Simulation summary

ZrSi2CGe2 (Imm2)
functional: DFT-LDA
calculated bandgap: 0.0 eV

Li₂VNbO₆ (R3)
functional: PET-MAD-S 1.6 (machine-learned potential)
remark: without LO-TO splitting
highest phonon wavenumber at q = 0 (without LO–TO splitting): 892 cm-1

byströmite (MgSb₂O₆), under biaxial strain of +3% in the (001) plane, other dimensions fixed
functional: DFT (PBE)
mean NN distance: 2.033 Å
shortest Sb–neighbor distance in the first coordination shell: 2.018 Å
distance from antimony to the furthest atom in its first coordination sphere: 2.084 Å

CsI (Pm-3m), in the TlI lattice
functional: GW (G₀W₀@PBEsol)
calculated bandgap: 5.5 eV
expt.: unstrained CsI (B2 (CsCl-type), Pm-3m): band gap 6.3 eV

CaZrSb₂ (R-3m)
functional: BLYP
remark: without LO-TO splitting
highest phonon wavenumber at q = 0 (without LO–TO splitting): 172 cm-1

ordered Si₀.₅Ge₀.₂₅Sn₀.₂₅ (Pmm2)
functional: DFT (PBEsol)
V/N: 24 A^3/atom

CrTe₂, 2D slab
functional: DFT (PBE)
vacuum work function: 5.2 eV

Ge2Au2Te5 (P-3m1), on the lattice of Ge2Ga2Te5
functional: rVV10
remark: doubtful
near-Fermi-level density of states (DOS, window half-width ≈ 0.2 eV): 0.530 states/eV per atom

TiSiC2 (P3m1), -1.5% biaxial strain in the (0001) plane
functional: GW (G₀W₀@PBEsol)
calculated minimum direct band gap: 1.787 eV

ordered ZnS₀.₅Se₀.₅ (P-4m2), under biaxial strain of +2.4% in the (110) plane, other dimensions fixed
functional: GW (G₀W₀@PBEsol)
calculated bandgap: 2.1 eV

ZrN (P6₃/mmc), under biaxial strain of -1.5% in the (11-20) plane, other dimensions fixed
functional: r2SCAN meta-GGA
mean NN distance: 2.259 Å
shortest Zr–neighbor distance in the first coordination shell: 2.259 Å
distance from zirconium to the furthest atom in its first coordination sphere: 2.278 Å

hcp Ir (P6₃/mmc), (0001) biaxial strain, ε = +1%
functional: MEAM (force field)
remark: without LO-TO splitting
highest phonon wavenumber at q = 0 (without LO–TO splitting): 274 cm-1